Computed values

[DD-r2SCANH] Ba2SrO3 in Immm, uniaxial strain ε = +3% along [010]: theoretical minimum vertical band gap = 4.890 eV
[RS-DDH] ordered Na1.5Li0.5SrO2 in Cm: theoretical minimum vertical band gap = 5.670 eV
[HSE06] AgCd2AlSe4 in I-4, at 2 gigapascals: theoretical minimum vertical band gap = 1.823 eV
[TPSS] CN in Pnnm, -4.5% isotropic strain within the (010) plane: theoretical minimum vertical band gap = 5.216 eV
[HSE06] Na2SrS2 in P-3m1: theoretical minimum vertical band gap = 3.981 eV
[DD-RSH-CAM] In3AlSb4 in I-42m: theoretical minimum vertical band gap = 0.597 eV
[B1WC] Na2Al2P2S in C2/m: theoretical minimum vertical band gap = 3.135 eV
[HISS] AgInTe2 in I-42d, at 1.5 gigapascals: theoretical minimum vertical band gap = 1.466 eV; vs experiment: AgInTe2 (I-42d) at ambient pressure: smallest direct gap = 1.12 eV (300 K, absorption)
[HSE06] SnHgS2 in P3m1, uniaxial strain ε = +0.5% along [11-20] (remark: doubtful: two programs disagree under PBEsol): theoretical minimum vertical band gap = 1.068 eV
[DD-RSH-CAM] Cs2CdGeS4 in I-4: theoretical minimum vertical band gap = 4.096 eV
[DD-r2SCANH] Ge2Bi2S5 in P-3m1: theoretical minimum vertical band gap = 1.010 eV
[PBEsol] GaAl2P2As in I-4m2, +4.5% uniaxial strain along [110]: theoretical minimum vertical band gap = 1.366 eV